First-principles data

The point defect Cd(Ag) (site 4 of 4) in Sr2Ag5Al3 (#21) (1 out of 15) was studied in DFT-PBEsol, where its lattice constant a equals 6.197 Å, its lattice constant b equals 6.255 Å, its lattice constant c equals 11.36 Å, its mean distance from the doped site to its 5 nearest neighbours equals 2.751 Å and its change in volume per atom equals 1.124 %.
Within DFT-HSE06, the (110) surface of TaNbMoCr (F-43m) (6.6 Å film) (remark: doubtful) is found to have a work function of 4.70 eV.
Within r2SCAN+rVV10, hexagonal Ni3Sn (remark: doubtful: it includes the strain energy of another functional's geometry) is found to have an energy of formation of -0.15 eV per atom. Measurements on it find a formation enthalpy of -99.6 kJ/mol, or -0.258 eV/atom (LT, 298 K, nominal composition Ni0.74Sn0.26, tin solution calorimetry).
Within MACE-MPA-0 (machine-learned potential), the neutral point defect Vac(Bi) in NaMnBi (#129) (24-atom cell, chemical potentials of the pure elements) (remark: doubtful) is found to have a defect formation energy of 2.10 eV.
The point defect Cr(Si) (site 1 of 2) in Pt2Si (#157) (1 out of 9) was studied in MS-B86bl, where its substitution energy equals 2.53 eV.
the LiAuS2 (100) surface (#12) (t_film = 13.4 Å) was studied in DFT-PBEsol, where its electron affinity equals 5.53 eV.
Within DFT-HSE06, the YbAuSb (10-10) surface (#186) (t_film = 4.0 Å) is found to have an ionization potential of 3.88 eV.
Co2Zr3Si4 (#12) was studied in SevenNet-0 (machine-learned potential), where its shear modulus (Hill average) equals 55.77 GPa, its Young's modulus (Hill average) equals 149.5 GPa and its Poisson's ratio (Hill average) equals 0.340.